Computed values

Compound	Symmetry	System	Functional	Remark	Fermi velocity averaged over the Fermi surface [×10⁵ m/s]
Nb5Ga3	No. 140	cell and coordinates from the r²SCAN meta-GGA	r2SCAN + spin-orbit coupling	-	3.38
Nb2Se3	P21/m	r2SCAN structure, axes b < a < c	LAK	-	3.12
BaPd2P4	No. 139	cell and coordinates from the r²SCAN meta-GGA	DFT (r2SCAN)	-	5.39
TaFeP	No. 62	structure optimized with r2SCAN, axes chosen so that c > a > b	DFT (r2SCAN)	-	2.75
CaRhIn	No. 62	structure optimized with r2SCAN, axes chosen so that c > a > b	r2SCAN + spin-orbit coupling	-	5.72
pararammelsbergite (nickel diarsenide)	-	relaxed using the r2SCAN functional, a the shortest axis and c the longest	hybrid DFT (HSE06)	-	4.53
Ni2ZrAl	No. 225	cell and coordinates from the r²SCAN meta-GGA	hybrid DFT (HSE06)	the lattice has imaginary phonons at 295 K in one or more functionals	4.91
NiAsSe	No. 198	cell and coordinates from the r²SCAN meta-GGA	DFT (PBEsol)	-	4.21
SrPd2Ge2	I4/mmm	r2SCAN structure	LAK	-	6.83
La3B2N4	Immm	r2SCAN structure, axes a < b < c	DFT (r2SCAN)	-	5.52
rock-salt silver monofluoride	-	cell and coordinates from the r²SCAN meta-GGA	r2SCAN + spin-orbit coupling	its Fermi surface is small, so slight doping could change this greatly; it has a gap, or nearly one, in some functional, so may be no metal; the lattice has imaginary phonons at 295 K in one or more functionals	2.40
LaRu3B2	No. 191	cell and coordinates from the r²SCAN meta-GGA	LAK	-	4.42
ScPdGa	Pnma	r2SCAN structure, axes b < a < c	r2SCAN + spin-orbit coupling	-	5.66
YPtSi	No. 62	structure optimized with r2SCAN, axes chosen so that c > a > b	DFT (r2SCAN)	-	5.85
AuBe	P213	r2SCAN structure	DFT (r2SCAN)	-	7.77
LaNi2B2C (lanthanum nickel borocarbide)	No. 139	cell and coordinates from the r²SCAN meta-GGA	DFT (PBEsol)	-	5.14
NbIr	P4/mmm	r2SCAN structure	hybrid DFT (HSE06)	the lattice has imaginary phonons at 295 K in one or more functionals	8.44
PtIn	No. 12	r²SCAN geometry, b < c < a setting	r2SCAN + spin-orbit coupling	-	7.22
D024 TiPd3	-	cell and coordinates from the r²SCAN meta-GGA	LAK	-	4.34
Zr3Al3C5	No. 194	cell and coordinates from the r²SCAN meta-GGA	DFT (r2SCAN)	-	8.12
MgZn2-type ScOs2	-	cell and coordinates from the r²SCAN meta-GGA	LAK	-	3.69
LaNiAsO	No. 129	cell and coordinates from the r²SCAN meta-GGA	DFT (PBEsol)	-	4.87
LaZn2Al2	I4/mmm	r2SCAN structure	LAK	-	8.37
H-phase Ti2CS	-	cell and coordinates from the r²SCAN meta-GGA	hybrid DFT (HSE06)	-	5.46